Q: What does ωB97M-V//r2SCAN+rVV10 give for the reaction O-Mn(iPr-amd)* + H2O → O-Mn(OH)* + HiPr-amd (co-reactant's ligand exchange; following O-H* + Mn(iPr-amd)2 → O-Mn(iPr-amd)* + HiPr-amd; the grafted Mn is bonded to one O and one OH of the surface; iPr-amd = N,N'-diisopropylacetamidinato) on α-cristobalite SiO2(101) surface with a single-silanol density of 4.9 nm⁻² (1.63 nm² surface cell) (remark: r2SCAN+rVV10 missed its lab check on barriers; a higher saddle may lie on the way; a lower path may exist; the saddle may be that of another motion)?
A: The activation barrier (from the adsorbed state) is 0.53 eV, the transition-state energy (relative to the separated reactants) is -0.23 eV, the reverse barrier (from the adsorbed products) is 0.82 eV and the overall barrier (largest rise from any state to a later one, desorption included) is 1.72 eV.